## reaction Mo((CH3)3CN)2(N(CH3)2)2(g) + 9 H2(g) → Mo(s) + 2 N2(g) + 12 CH4(g)
ωB97M(2) with measured sublimation enthalpies results
remark: the same calculation in ωB97M-V missed its lab check
reaction enthalpy at 298 K: -8.40 eV

## reaction Ru(Me-amd)2(CO)2(g) + 4 NH3(g) → Ru(s) + 8 HCN(g) + 2 CO(g) + 11 H2(g), Me-amd: N,N'-dimethylacetamidinate
CCSD(T) with measured sublimation enthalpies results
reaction enthalpy at 298 K: 13.21 eV

## reaction 6 AlH3(N(CH3)3)(g) + RhF6(g) → Rh(s) + 6 AlF(g) + 6 N(CH3)3(g) + 9 H2(g)
ωB97M(2) with measured sublimation enthalpies results
remark: the same calculation in ωB97M-V missed its lab check
reaction enthalpy at 298 K: -8.61 eV